Computed values

When N substituting for As at the As core of a 30° Shockley partial in GaAs in F-43m (Burgers vector 1/6⟨112⟩, line along ⟨110⟩, glide plane (111), core structure: glide set, with its core atoms paired along the line, one defect per 16.0 Å of line) is calculated with HSE06 on r2SCAN geometries (remark: the same calculation in r2SCAN missed its lab check in Si; includes the potential of a charged line, which depends on the cell), the binding energy to the dislocation (positive = attractive) at a Fermi level 0.12 eV above the VBM is 0.64 eV and the binding energy to the dislocation (positive = attractive) at a Fermi level 0.93 eV above the VBM is 1.15 eV.